DFT results

B4SbAs3 (space group P-43m) by rSCAN → calculated minimum direct band gap 1.351 eV
moschelite (mercurous iodide) (space group I4/mmm), external pressure of 3 GPa by r2SCAN+D3(BJ) → volumetric change -11.83 %